| compound | case | functional | remark | Ga 2p3/2 BE (vs. E_vac of the adsorbate-free surface, one-point calibration to experiment) [eV] |
|---|---|---|---|---|
| bare β-Ga2O3(010) | surface Ga atom (bonded to 4 O, and to Cl of the adsorbate; 0.3 Å below the adsorbate-free surface's top heavy atom) beside intact adsorbed MoO2Cl2, coverage 0.73 per nm² | r2SCAN ΔSCF on r2SCAN+rVV10 geometries | its lab check passed, but had no case like this; the surface is metastable, as it has a lower form; its calibration, in a metal, may not carry over; at best metastable, as a reacted form is lower | 1123.09 |